Within LAK on r2SCAN geometries, the 12 Ga atoms in amorphous In-Ga-Zn oxide (In:Ga:Zn = 2:1:3) (defect-free, quenched sample 3) (remark: such values missed their lab check; a learned potential made the glass) is found to have a ⁷¹Ga C_Q magnitude averaged over all sites of 13.6 MHz, a mean absolute value of C_Q (eQV_zz/h) for ⁷¹Ga in the 9 GaO4 units of 13.8 MHz and a mean absolute value of C_Q (eQV_zz/h) for ⁷¹Ga in the 3 GaO5 units of 13.1 MHz.
amorphous Ga2O3 (defect-free) was studied in DFT-r2SCAN (remark: such values missed their lab check; a learned potential made the glass), where its mean size of the quadrupole coupling C_Q of ⁷¹Ga, highest of 8 quenched samples equals 17.3 MHz and its 1σ of the mean absolute ⁷¹Ga C_Q over 8 quenched samples equals 0.5 MHz.
The 21 Ga atoms in amorphous In-Ga-Zn oxide (In:Ga:Zn = 1:3:6) (defect-free, quenched sample 6) was studied in r2SCAN with semicore states (remark: such values missed their lab check; a learned potential made the glass), where its ⁷¹Ga C_Q magnitude averaged over all sites equals 20.1 MHz and its mean absolute value of C_Q (eQV_zz/h) for ⁷¹Ga in the 19 GaO4 units equals 20.5 MHz.
Within r2SCAN with semicore states, the 18 Ga atoms in amorphous oxide with a metal composition of In:Ga:Zn = 2:1:1 (quenched, defect-free, sample ID 8) (remark: such values missed their lab check; a learned potential made the glass) is found to have a ⁷¹Ga C_Q magnitude averaged over all sites of 19.1 MHz, a mean absolute value of C_Q (eQV_zz/h) for ⁷¹Ga in the 11 GaO4 units of 20.0 MHz and a mean absolute value of C_Q (eQV_zz/h) for ⁷¹Ga in the 7 GaO5 units of 17.6 MHz.
Within HSE06 on r2SCAN geometries, amorphous InGaO_x (In/Ga = 1/2) (no defects introduced) (remark: such values missed their lab check; a learned potential made the glass) is found to have a mean size of the quadrupole coupling C_Q of ⁷¹Ga, highest of 8 quenched samples of 19.5 MHz and a 1σ of the mean absolute ⁷¹Ga C_Q over 8 quenched samples of 0.8 MHz.